When dissociative electron attachment to gas-phase W(CO)2(NO) forming NO⁻ and W(CO)2 is calculated with PBE0-D3(BJ)//ωB97X-D3(BJ) (remark: not checked against measurements), the thermodynamic threshold energy at 0 K is 3.15 eV. We ran B2GP-PLYP-D3(BJ)//ωB97X-D3(BJ) on the gas-phase dissociative ionization e⁻ + BEt2Cl → BEtCl + C2H5⁺ + 2 e⁻ (remark: not checked against measurements) and found that its thermodynamic threshold energy at 0 K is 12.32 eV.